DFT results

crystal, space group, theory, remark, ΔEf [eV atom⁻¹]
KB2SbO6, R-3, DFT-LDA, doubtful: it includes the strain energy of another functional's geometry, -2.34
Ir6MnTa, P4/mmm, mBEEF, doubtful: it includes the strain energy of another functional's geometry, -0.43
AuNb3Ta2, Cmmm, GGA-PBEsol, -, -0.05
HNiTe2, Pmn2_1, r²SCAN+rVV10, -, -0.03